Simulation summary

Formula & Space group & Case & Theory & Remark & Computed direct band gap [eV] & lab value \\
\hline
In7PAs6 & R3m & - & r2SCAN+D3(BJ)-ATM & - & 0.177 & - \\
Zn3CdSSeTe2 & Cm, No. 8 & - & HSE06 & - & 1.678 & - \\
InGaPAs & P3m1 & (10$\bar{1}$0)-plane biaxial strain: +1.6% & r2SCAN-L & doubtful: the gap is so narrow that the bands may be crossed or inverted & 0.054 & - \\
LiAg$_2$AlF$_6$ & Fm$\bar{3}$m & - & vdW-DF-C09 & - & 2.537 & - \\
Mg6SiO8 & Fm-3m & - & HSE06 & - & 6.854 & - \\
emplectite CuBiS$_2$ & - & at 4.5 gigapascals & PBEsol & - & 0.781 & CuBiS2 (Pnma) at ambient pressure: band gap = 1.65 eV (approximate value) \\
AlAsO$_4$ & Cmcm & - & r2SCAN+D4 & - & 3.735 & - \\
AlPS$_2$TeSe & P1 & - & SCAN+rVV10 & - & 1.713 & - \\